Simulation summary

According to mBJ, AgTlGeF₆ [No. 149] (ε_biax = -1.5% in the (0001) plane) has a computed lowest direct band-gap energy E_dir of 4.919 eV.